DFT results

Compound  Space group  Theory  Average vacancy-set energy [eV]
cubic intermetallic ScNi  Pm-3m  r2SCAN meta-GGA  1.32
orthorhombic intermetallic Sr₃Sn₅  Cmcm  r2SCAN meta-GGA  0.79
YSi  Cmcm  r2SCAN meta-GGA  1.92
orthorhombic intermetallic TbRhAl₂  Cmcm  r2SCAN meta-GGA  1.83
V-phase AlSc₂Si₂  -  DFT (PBEsol)  1.59
orthorhombic TiTa₃Si₂ (titanium tantalum silicide)  Cmmm  DFT (PBEsol)  2.83
trigonal intermetallic Zr₄Fe₆RuAl  P-3m1  r2SCAN meta-GGA  2.75
cubic intermetallic TiTaTc₂  Fm-3m  r2SCAN meta-GGA  3.12
W6Re2PtC7  P-6m2  r2SCAN meta-GGA  3.44
cubic intermetallic FeCoBe₄  F-43m  r2SCAN meta-GGA  2.05
VRu2Os3  P-62m  r2SCAN meta-GGA  2.79
monoclinic intermetallic Pd₂Ag₅Au₅  C2/m  r2SCAN meta-GGA  0.79
rhombohedral intermetallic HfNi₃Cu₂  R3m  r2SCAN meta-GGA  1.70
cubic intermetallic TiRu₃  Pm-3m  r2SCAN meta-GGA  2.23
hexagonal intermetallic ScZrRe₃Al  P6₃mc  DFT (PBEsol)  3.43
tetragonal LiY₄Si₃ (lithium yttrium silicide)  I4/mcm  r2SCAN meta-GGA  1.90